Simulation summary

Q: What does HSE06+D3 give for Pd8GeSe15O40 in P1, triclinic?
A: The net magnetic moment is 0.0 μB/atom.

Q: What does HSE06 give for CaB2O4 in Pbcn?
A: The net magnetic moment is 0.0 μB/atom.

Task: estimate the r²SCAN result for Zr2Au3Al4 in Cmce, orthorhombic.
Answer: net magnetic moment 0.0 μB/atom

Q: What does HSE06 give for Sr2CoTeO6 in P21/c?
A: The net magnetic moment is 0.0 μB/atom.

Q: What does r²SCAN+U give for Mg2VO3 in P-3m1?
A: The net magnetic moment is 0.0 μB/atom.

Task: estimate the r²SCAN result for DyNbO4 in C2/c (remark: 4f moments left out).
Answer: net magnetic moment 0.0 μB/atom

Q: What does r²SCAN give for Sr8V6O19 in Amm2 (remark: the magnetic order is undecided)?
A: The net magnetic moment is 0.0 μB/atom.

Q: What does r²SCAN+rVV10 give for NiAuBi2 in P-3m1, trigonal?
A: The net magnetic moment is 0.0 μB/atom.

Task: estimate the r²SCAN result for ordered GaSb0.5As0.5 in I-42d, tetragonal.
Answer: net magnetic moment 0.0 μB/atom

Task: estimate the r²SCAN result for LaRhC2 in P41, tetragonal.
Answer: net magnetic moment 0.0 μB/atom

Q: What does r²SCAN give for Ba2MnZn2As2O2 in I4/mmm (remark: the magnetic order is undecided)?
A: The net magnetic moment is 0.0 μB/atom.

Task: estimate the r²SCAN result for K7Au3O2 in I4/mmm, tetragonal.
Answer: net magnetic moment 0.0 μB/atom

Q: What does r²SCAN+rVV10 give for Sr2Ta5O9 in P4/mmm?
A: The net magnetic moment is 0.0 μB/atom.

Task: estimate the r²SCAN+rVV10 result for Ta3Cr3N in Fd-3m, cubic.
Answer: net magnetic moment 0.1 μB/atom

Q: What does r²SCAN+rVV10 give for Bi7ZrSb24Se48 in Cm, monoclinic?
A: The net magnetic moment is 0.0 μB/atom.

Q: What does r²SCAN give for TaN in P63/mmc, hexagonal?
A: The net magnetic moment is 0.0 μB/atom.

Q: What does r²SCAN give for Bi3ScO6 in Ia-3, cubic?
A: The net magnetic moment is 0.0 μB/atom.

Q: What does r²SCAN give for ordered Zr0.5Ti0.5Ni in Amm2, orthorhombic?
A: The net magnetic moment is 0.0 μB/atom.

Q: What does vdW-DF-cx give for TaMoTe4 in Pmn21?
A: The net magnetic moment is 0.0 μB/atom.

Q: What does r²SCAN give for CaCoO3 in Cmcm (remark: the magnetic order is undecided)?
A: The net magnetic moment is 0.2 μB/atom.

Q: What does r²SCAN give for ScPdZn2 in Fm-3m, cubic?
A: The net magnetic moment is 0.0 μB/atom.

Task: estimate the r²SCAN result for Ca2Pd5Cu5 in Pmmm, orthorhombic.
Answer: net magnetic moment 0.0 μB/atom

Task: estimate the r²SCAN+D4 result for Al2S3 in R-3m, rhombohedral.
Answer: net magnetic moment 0.0 μB/atom

Q: What does r²SCAN give for Nd3SbO7 in Cmcm, orthorhombic (remark: 4f moments left out)?
A: The net magnetic moment is 0.0 μB/atom.